DFT results

compound & case & method & remark & result \\
\hline
O vacancy near the amorphous HfO2/amorphous InGaZn4O7 interface & 0.9 Å into the amorphous InGaZn4O7 from interface 2, total charge 0, reaction: the O vacancy + H2 → 2 H on its cations & HISS & one path at one site in one model; an end point may not be fully relaxed; not checked against measurements & energy of the initial state relative to the neutral site alone and H2 in the gas 0.68 eV; energy of the final state relative to the neutral site alone and H2 in the gas 0.14 eV \\
O vacancy near the amorphous SiO2/amorphous InGaZnO4 interface (model 2) & 5.4 Å into the amorphous SiO2 from interface 1, total charge 0, reaction: Si-Si + H2 → Si-H + H-Si & r²SCAN & one path at one site in one model; may include a change elsewhere in the stack; not checked against measurements & energy of the initial state relative to the neutral site alone and H2 in the gas 0.30 eV; energy of the transition state relative to the neutral site alone and H2 in the gas 2.41 eV; energy of the final state relative to the neutral site alone and H2 in the gas -0.16 eV \\
a regular C-C bond near the interface of SiO2 on the polar faces of 4H-SiC (model 4) & 1.1 Å into the 4H-SiC from interface 1, the Si face, (0001), of 4H-SiC against SiO2, total charge 0, reaction: C-C + H2 → C-H + H-C & r2SCAN+rVV10 & one path at one site in one model; not checked against measurements & energy of the initial state relative to the neutral site alone and H2 in the gas 0.03 eV; energy of the transition state relative to the neutral site alone and H2 in the gas 3.58 eV; energy of the final state relative to the neutral site alone and H2 in the gas 0.25 eV \\
an O vacancy near the interface of amorphous Al2O3 on amorphous InGa3Zn2O8 & 1.2 Å into the amorphous Al2O3 from interface 1, total charge 0, reaction: the O vacancy + H2 → 2 H on its cations & HISS & one path at one site in one model; not checked against measurements & energy of the initial state relative to the neutral site alone and H2 in the gas 0.73 eV; energy of the transition state relative to the neutral site alone and H2 in the gas 1.26 eV \\